compound; space group; system; method; density of states within about 0.4 eV of the Fermi level [states/eV per atom]; spin polarisation near the Fermi level [%]; net spin moment of the cell [μB]; largest spin moment on one atom [μB]
NbIr₂Cu; I4/mmm, tetragonal; point defect Fe_Cu, 20% Fe; LDA (VWN); 0.713; -7.27; 2.428; 2.175